Simulation summary

1. tetragonal Ta8Co (space group I4/mmm, tetragonal), -2% equibiaxial strain in (001): HSE06 calculated band gap 0.00 eV
2. monoclinic C2H4N2S2 (space group P21/c, monoclinic), under 2 GPa: DD-r2SCANH calculated band gap 3.98 eV
3. monoclinic Te2SeSO8 (space group Cm, monoclinic), uniaxial [010] strain of -0.5%: evGW0@r2SCAN calculated band gap 4.85 eV
4. monoclinic TaHfW4 (space group C2/m, monoclinic), keeping the TaNbW4 lattice: N12 calculated band gap 0.00 eV
5. Ru2Co2Ni3 (space group Cmmm): PBEsol+DMFT calculated band gap 0.00 eV
6. Li2SnGeS4 (space group Cm): Hartree-Fock calculated band gap 8.34 eV
7. BaOsF6 (space group R-3m): HSE06 calculated band gap 2.18 eV
8. CuTiNS (space group R-3m), at 16 GPa: mBEEF calculated band gap 0.26 eV